Relaxed structures from a DFT study of these cases:
- a 2-atom Al cluster on bare rutile TiO2(110)
- a single Al adatom on bare rutile TiO2(110)
- a 3-atom Al cluster on bare rutile TiO2(110)
- a 4-atom Al cluster on bare rutile TiO2(110)
- a 5-atom Al cluster on bare rutile TiO2(110)
- a 6-atom Al cluster on bare rutile TiO2(110)

They can include metastable forms and reference structures, such as a clean host or a free molecule. Learned potentials proposed many of the starting structures, and made any amorphous part.

A slab (Al6H12O78Ti36, net moment 4.4 μB), relaxed in rev-vdW-DF2 with the first 54 atoms held:
132
Lattice="10.9719 0 0 3.3121 10.4601 0 0 0 28.6" pbc="T T F"
H 0.693 0.504 2
H 3.074 2.247 2
H 5.455 3.991 2
H 7.836 5.734 2
H 10.216 7.477 2
H 12.597 9.221 2
H 6.2 1.511 2.433
O 2.484 1.582 2.391
O 4.865 3.325 2.391
H 8.581 3.255 2.433
H 10.962 4.998 2.433
O 7.245 5.068 2.391
H 2.371 6.741 2.433
O 9.626 6.812 2.391
H 4.751 8.485 2.433
O 12.007 8.555 2.391
H 7.132 10.228 2.433
O 3.415 10.298 2.391
O 6.676 0.872 3.001
O 9.057 2.615 3.001
O 11.438 4.358 3.001
O 2.846 6.102 3.001
O 5.227 7.845 3.001
O 7.608 9.588 3.001
Ti 0 0 4.27
Ti 5.486 0 4.27
O 9.032 0.152 4.27
O 4.321 1.591 4.27
Ti 2.381 1.743 4.27
Ti 7.867 1.743 4.27
O 11.413 1.895 4.27
O 6.701 3.335 4.27
Ti 4.761 3.487 4.27
Ti 10.247 3.487 4.27
O 2.821 3.639 4.27
O 9.082 5.078 4.27
Ti 1.656 5.23 4.27
Ti 7.142 5.23 4.27
O 5.202 5.382 4.27
O 11.463 6.822 4.27
Ti 4.037 6.973 4.27
Ti 9.523 6.973 4.27
O 7.583 7.125 4.27
O 2.871 8.565 4.27
Ti 6.417 8.717 4.27
Ti 11.903 8.717 4.27
O 9.964 8.869 4.27
O 5.252 10.308 4.27
O 6.676 0.872 5.538
O 9.057 2.615 5.538
O 11.438 4.358 5.538
O 2.846 6.102 5.538
O 5.227 7.845 5.538
O 7.608 9.588 5.538
O 2.399 1.728 6.325
O 4.785 3.476 6.311
O 7.162 5.218 6.325
O 9.541 6.96 6.311
O 11.926 8.707 6.325
O 3.333 10.448 6.328
Ti 1.211 0.871 7.491
Ti 3.601 2.62 7.494
Ti 9.061 2.623 7.534
Ti 5.961 4.349 7.495
Ti 8.354 6.103 7.495
Ti 5.245 7.825 7.531
Ti 10.715 7.833 7.495
Ti 13.103 9.584 7.491
O 8.644 0.704 7.591
Ti 6.693 0.854 7.599
O 4.746 1.026 7.6
O 11.011 2.438 7.589
O 7.125 2.766 7.596
O 2.428 4.187 7.582
Ti 11.459 4.344 7.592
O 9.503 4.508 7.59
O 4.811 5.933 7.578
Ti 2.849 6.103 7.591
O 11.886 6.253 7.595
O 7.188 7.675 7.584
O 3.302 8.001 7.601
O 9.568 9.415 7.588
Ti 7.613 9.592 7.597
O 5.67 9.737 7.603
O 2.392 1.74 8.886
O 4.787 3.494 8.861
O 7.157 5.224 8.927
O 9.525 6.956 8.861
O 11.92 8.708 8.886
O 3.326 10.454 8.908
O 6.695 0.855 9.645
O 9.057 2.628 9.634
O 11.445 4.354 9.633
O 2.873 6.078 9.633
O 5.261 7.807 9.633
O 7.627 9.578 9.646
Ti 2.391 1.726 10.684
Ti 4.637 3.379 10.686
Ti 7.159 5.219 10.707
Ti 9.678 7.063 10.686
Ti 11.926 8.713 10.684
Ti 3.329 10.449 10.699
Ti 7.949 1.662 10.86
Ti 10.346 3.413 10.9
Ti 3.972 7.024 10.901
Ti 6.365 8.771 10.859
Ti 1.675 5.22 11.008
Ti 8.811 10.447 11.04
O 9.078 0.137 11.092
O 4.28 1.532 11.109
O 11.425 1.853 11.101
O 2.769 3.585 11.123
O 11.546 6.851 11.116
O 2.893 8.584 11.097
O 10.04 8.908 11.116
O 5.241 10.301 11.088
O 6.689 3.351 11.193
O 9.076 5.105 11.201
O 5.24 5.335 11.205
O 7.626 7.089 11.196
O 6.579 1.054 12.268
O 9.073 2.589 12.255
O 11.288 4.515 12.278
O 3.026 5.923 12.28
O 5.243 7.851 12.255
O 7.739 9.386 12.271
Al 6.127 2.692 12.941
Al 8.19 7.747 12.944
Al 4.451 4.987 12.958
Al 9.865 5.451 12.954
Al 8.473 3.418 13.727
Al 5.842 7.022 13.728

A slab (Al6H12O78Ti36, net moment 4 μB), relaxed in PBEsol with the first 54 atoms held:
132
Lattice="10.9719 0 0 3.3121 10.4601 0 0 0 28.6" pbc="T T F"
H 0.693 0.504 2
H 3.074 2.247 2
H 5.455 3.991 2
H 7.836 5.734 2
H 10.216 7.477 2
H 12.597 9.221 2
H 6.2 1.511 2.433
O 2.484 1.582 2.391
O 4.865 3.325 2.391
H 8.581 3.255 2.433
H 10.962 4.998 2.433
O 7.245 5.068 2.391
H 2.371 6.741 2.433
O 9.626 6.812 2.391
H 4.751 8.485 2.433
O 12.007 8.555 2.391
H 7.132 10.228 2.433
O 3.415 10.298 2.391
O 6.676 0.872 3.001
O 9.057 2.615 3.001
O 11.438 4.358 3.001
O 2.846 6.102 3.001
O 5.227 7.845 3.001
O 7.608 9.588 3.001
Ti 0 0 4.27
Ti 5.486 0 4.27
O 9.032 0.152 4.27
O 4.321 1.591 4.27
Ti 2.381 1.743 4.27
Ti 7.867 1.743 4.27
O 11.413 1.895 4.27
O 6.701 3.335 4.27
Ti 4.761 3.487 4.27
Ti 10.247 3.487 4.27
O 2.821 3.639 4.27
O 9.082 5.078 4.27
Ti 1.656 5.23 4.27
Ti 7.142 5.23 4.27
O 5.202 5.382 4.27
O 11.463 6.822 4.27
Ti 4.037 6.973 4.27
Ti 9.523 6.973 4.27
O 7.583 7.125 4.27
O 2.871 8.565 4.27
Ti 6.417 8.717 4.27
Ti 11.903 8.717 4.27
O 9.964 8.869 4.27
O 5.252 10.308 4.27
O 6.676 0.872 5.538
O 9.057 2.615 5.538
O 11.438 4.358 5.538
O 2.846 6.102 5.538
O 5.227 7.845 5.538
O 7.608 9.588 5.538
O 2.401 1.734 6.323
O 4.781 3.477 6.323
O 7.17 5.227 6.33
O 9.543 6.964 6.334
O 11.909 8.698 6.328
O 3.332 10.45 6.32
O 8.632 0.7 7.541
Ti 1.2 0.869 7.482
Ti 6.694 0.878 7.524
Ti 3.588 2.618 7.485
Ti 9.056 2.599 7.514
Ti 5.97 4.362 7.483
Ti 11.444 4.358 7.484
O 4.81 5.935 7.544
Ti 2.868 6.103 7.521
Ti 8.352 6.106 7.504
Ti 5.222 7.835 7.513
Ti 10.723 7.842 7.513
Ti 7.621 9.58 7.483
Ti 13.1 9.584 7.478
O 4.744 1.021 7.589
O 11.017 2.449 7.578
O 7.127 2.771 7.557
O 2.424 4.19 7.577
O 9.504 4.503 7.594
O 11.893 6.253 7.599
O 7.18 7.677 7.581
O 3.29 7.995 7.555
O 9.569 9.427 7.586
O 5.678 9.739 7.591
O 2.397 1.738 8.864
O 4.789 3.49 8.879
O 7.151 5.22 8.899
O 9.531 6.964 8.899
O 11.928 8.718 8.894
O 3.315 10.446 8.872
O 6.736 0.943 9.621
O 9.018 2.523 9.603
O 11.449 4.355 9.583
O 2.955 6.108 9.62
O 5.149 7.806 9.604
O 7.63 9.569 9.584
Ti 2.397 1.736 10.647
Ti 10.27 3.304 10.624
Ti 6.27 8.767 10.624
Ti 5.476 0.158 10.654
Ti 4.808 3.501 10.678
Ti 1.825 5.146 10.654
Ti 7.084 5.168 10.694
Ti 9.553 6.976 10.706
Ti 12.007 8.772 10.691
Ti 3.308 10.437 10.668
O 4.304 1.594 11.023
O 11.465 1.886 11.011
O 2.838 3.595 11.026
O 11.495 6.831 11.047
O 10.002 8.87 11.05
O 5.278 10.334 11.008
O 9.083 0.17 11.104
O 6.698 3.309 11.116
O 9.084 5.064 11.078
O 5.197 5.359 11.121
O 7.591 7.105 11.081
O 2.924 8.58 11.097
Ti 7.872 1.722 11.17
Ti 4.039 6.957 11.169
O 6.635 0.653 12.191
O 9.15 2.798 12.183
O 2.645 6.101 12.191
O 5.449 7.853 12.183
O 11.314 4.586 12.363
O 7.807 9.377 12.363
Al 11.859 6.292 12.842
Al 9.597 9.38 12.844
Al 9.529 4.488 12.853
Al 7.174 7.704 12.854
Al 8.865 6.472 14.275
Al 10.873 7.941 14.486

A slab (Al6H12O78Ti36, net moment 4.2 μB), relaxed in rev-vdW-DF2 with the first 54 atoms held:
132
Lattice="10.9719 0 0 3.3121 10.4601 0 0 0 28.6" pbc="T T F"
H 0.693 0.504 2
H 3.074 2.247 2
H 5.455 3.991 2
H 7.836 5.734 2
H 10.216 7.477 2
H 12.597 9.221 2
H 6.2 1.511 2.433
O 2.484 1.582 2.391
O 4.865 3.325 2.391
H 8.581 3.255 2.433
H 10.962 4.998 2.433
O 7.245 5.068 2.391
H 2.371 6.741 2.433
O 9.626 6.812 2.391
H 4.751 8.485 2.433
O 12.007 8.555 2.391
H 7.132 10.228 2.433
O 3.415 10.298 2.391
O 6.676 0.872 3.001
O 9.057 2.615 3.001
O 11.438 4.358 3.001
O 2.846 6.102 3.001
O 5.227 7.845 3.001
O 7.608 9.588 3.001
Ti 0 0 4.27
Ti 5.486 0 4.27
O 9.032 0.152 4.27
O 4.321 1.591 4.27
Ti 2.381 1.743 4.27
Ti 7.867 1.743 4.27
O 11.413 1.895 4.27
O 6.701 3.335 4.27
Ti 4.761 3.487 4.27
Ti 10.247 3.487 4.27
O 2.821 3.639 4.27
O 9.082 5.078 4.27
Ti 1.656 5.23 4.27
Ti 7.142 5.23 4.27
O 5.202 5.382 4.27
O 11.463 6.822 4.27
Ti 4.037 6.973 4.27
Ti 9.523 6.973 4.27
O 7.583 7.125 4.27
O 2.871 8.565 4.27
Ti 6.417 8.717 4.27
Ti 11.903 8.717 4.27
O 9.964 8.869 4.27
O 5.252 10.308 4.27
O 6.676 0.872 5.538
O 9.057 2.615 5.538
O 11.438 4.358 5.538
O 2.846 6.102 5.538
O 5.227 7.845 5.538
O 7.608 9.588 5.538
O 2.4 1.733 6.335
O 4.781 3.477 6.335
O 7.17 5.226 6.341
O 9.542 6.963 6.341
O 11.913 8.7 6.342
O 3.33 10.448 6.335
Ti 1.204 0.862 7.506
Ti 6.697 0.873 7.543
Ti 3.593 2.612 7.506
Ti 9.061 2.597 7.543
Ti 5.977 4.358 7.505
Ti 11.445 4.357 7.499
Ti 2.87 6.098 7.543
Ti 8.357 6.1 7.53
Ti 5.228 7.832 7.543
Ti 10.723 7.834 7.531
Ti 7.625 9.574 7.498
Ti 13.103 9.576 7.505
O 8.634 0.699 7.567
O 4.741 1.021 7.615
O 11.018 2.449 7.603
O 7.125 2.772 7.579
O 2.422 4.189 7.603
O 9.504 4.506 7.613
O 4.81 5.933 7.567
O 11.89 6.253 7.613
O 7.182 7.677 7.601
O 3.289 7.998 7.579
O 9.568 9.424 7.601
O 5.678 9.742 7.615
O 2.393 1.739 8.905
O 4.784 3.49 8.915
O 7.156 5.226 8.933
O 9.536 6.968 8.946
O 11.915 8.711 8.934
O 3.314 10.448 8.915
O 6.744 0.921 9.647
O 9.023 2.541 9.647
O 11.436 4.372 9.635
O 2.936 6.119 9.648
O 5.17 7.803 9.647
O 7.643 9.549 9.634
Ti 5.497 0.149 10.692
Ti 2.396 1.735 10.698
Ti 10.266 3.317 10.694
Ti 4.798 3.493 10.719
Ti 1.822 5.169 10.695
Ti 7.089 5.172 10.736
Ti 6.281 8.758 10.694
Ti 11.986 8.758 10.737
Ti 3.306 10.436 10.719
Ti 9.537 6.965 10.76
O 4.306 1.578 11.07
O 11.458 1.889 11.076
O 2.825 3.602 11.077
O 5.28 10.327 11.071
O 9.072 0.159 11.161
Ti 7.881 1.733 11.242
O 6.692 3.308 11.155
O 9.075 5.056 11.181
O 5.194 5.354 11.16
O 11.497 6.829 11.182
Ti 4.052 6.964 11.242
O 7.579 7.099 11.185
O 2.91 8.574 11.156
O 10.001 8.873 11.185
O 6.625 0.687 12.277
O 9.137 2.783 12.277
O 2.673 6.085 12.279
O 5.43 7.845 12.278
O 11.288 4.574 12.507
O 7.786 9.356 12.506
Al 9.507 4.468 12.967
Al 11.927 6.24 12.967
Al 7.149 7.69 12.968
Al 9.566 9.463 12.968
Al 8.521 6.22 14.534
Al 10.545 7.704 14.53
